Calculated properties

Compound & Symmetry & Method & ⟨d⟩ from the S site to its 2 NNs [Å] \\
\hline
InAlS2 & C2/c & PBEsol & 2.270 \\